Simulation summary

compound	symmetry	case	theory	remark	result
IrSn2	Fm-3m	(111) surface, 7.3 Å film	LDA	-	near-Fermi-level density of states (DOS, window half-width ≈ 0.2 eV) 0.532 states/eV per atom
MoGeC2 (11-20)	P3m1	film thickness 4.8 Å	r2SCAN	-	near-Fermi-level density of states (DOS, window half-width ≈ 0.2 eV) 0.279 states/eV per atom
Mo3ReS5Te3	Cm	2D sheet, layer count 2	rev-vdW-DF2	-	near-Fermi-level density of states (DOS, window half-width ≈ 0.2 eV) 0.364 states/eV per atom
RuO2 (100)	P42/mnm	film thickness 11.2 Å	PBEsol	-	near-Fermi-level density of states (DOS, window half-width ≈ 0.2 eV) 0.585 states/eV per atom
InCu3O2 (0001)	R-3m	film thickness 9.8 Å	PBE	-	near-Fermi-level density of states (DOS, window half-width ≈ 0.2 eV) 0.050 states/eV per atom
Zr2CSi	Pmc21	-	optB86b-vdW	-	near-Fermi-level density of states (DOS, window half-width ≈ 0.2 eV) 0.243 states/eV per atom
Mo2Cr	I4/mmm	-	PBEsol	-	near-Fermi-level density of states (DOS, window half-width ≈ 0.2 eV) 0.699 states/eV per atom; average Fermi velocity 5.847 10⁵ m/s
NiSi	-	(001) slab, thickness ≈ 8 Å	PBE	doubtful	near-Fermi-level density of states (DOS, window half-width ≈ 0.2 eV) 0.504 states/eV per atom
LiC6	P6/mmm	-	LDA	-	near-Fermi-level density of states (DOS, window half-width ≈ 0.2 eV) 0.159 states/eV per atom
TaWS4	Cm	2D sheet, layer count 2	rev-vdW-DF2	-	near-Fermi-level density of states (DOS, window half-width ≈ 0.2 eV) 0.391 states/eV per atom
bcc Fe (110)	-	film thickness 16.0 Å	optB88-vdW	-	near-Fermi-level density of states (DOS, window half-width ≈ 0.2 eV) 1.050 states/eV per atom; spin polarization near the Fermi level 18.14 %; max. atomic spin moment m_s 2.620 Bohr magnetons
MgCuAl2	Cmcm	(001) surface, 14.2 Å film	PBE	-	near-Fermi-level density of states (DOS, window half-width ≈ 0.2 eV) 0.349 states/eV per atom
NbV (010)	Cmmm	film thickness 18.6 Å	LDA (VWN)	-	near-Fermi-level density of states (DOS, window half-width ≈ 0.2 eV) 1.490 states/eV per atom
MoSi2-type Hf2Cu	-	-	r2SCAN	-	near-Fermi-level density of states (DOS, window half-width ≈ 0.2 eV) 0.456 states/eV per atom; average Fermi velocity 4.096 10⁵ m/s
ZrTiGe2	R-3m	(11-20) surface, 7.6 Å film	revPBE	-	near-Fermi-level density of states (DOS, window half-width ≈ 0.2 eV) 0.767 states/eV per atom
Au5Ag	-	(110) film, about 8 Å thick ({210} on the underlying cubic axes)	PBEsol	-	near-Fermi-level density of states (DOS, window half-width ≈ 0.2 eV) 0.307 states/eV per atom